At the GGA-PBEsol level, an NbOI2-type monolayer of TiOI2 (in a form with no polar shift, on its own relaxed lattice) (remark: not checked against measurements; rough, as the gap is nearly or fully closed; the gap closes away from the polar form, so it's sensitive to the k-mesh) shows a ΔE relative to the polar phase of 27.66 meV per 8-atom cell.